DFT results

Task: estimate the HSE result for interstitial Ta in silicon-I (lowest-energy state along the hop path) (remark: the same calculation in r2SCAN missed its lab check).
Answer: ΔV_rel (q = +1, EF = EV) 8.9 Å^3 and relaxation volume ΔV_rel of the +1 charge state, Fermi energy at the conduction band edge 6.1 Å^3

Task: estimate the r²SCAN result for Cl on C's site in 4H-SiC in P63mc (in its lowest form at each charge) (remark: not checked against measurements).
Answer: ΔV_rel (q = +2, EF = EV) 11.5 Å^3, relaxation volume ΔV_rel of the +2 charge state, Fermi energy at the conduction band edge 12.2 Å^3, rate of change of the formation energy with equibiaxial tensile strain in (001), charge +2, Fermi level at the top of the valence band -380 meV/%, dE_f/dε for uniaxial stress ∥ [100] (ε > 0 in tension, q = +2, EF = E_VBM, min. over orientations) -159 meV/% and upper limit over orientations of the formation energy vs. tensile strain slope, uniaxial stress along [100], charge +2, Fermi energy at the valence band edge -139 meV/%

Q: What does HSE give for a Ti substitutional on Hf adjacent to interstitial H in baddeleyite-type hafnia (lowest-energy configuration for each charge state) (remark: not checked against measurements)?
A: The relaxation volume in charge state 0 is -2.1 Å^3.